Simulation summary

PBEsol on HSE06 geometries gives a nearest-neighbor Be_Ga–As_N pair in hexagonal gallium nitride (charge 0, spin 1/2, about Cs symmetry, nucleus: Ga with 4 N at 1.97 to 1.98 Å, 3.14 Å from the atom with the most spin) a quadrupole coupling eQVzz/h of ⁶⁹Ga of 6.61 MHz and a net spin on the atom (in its Voronoi cell) of 0.000 electrons.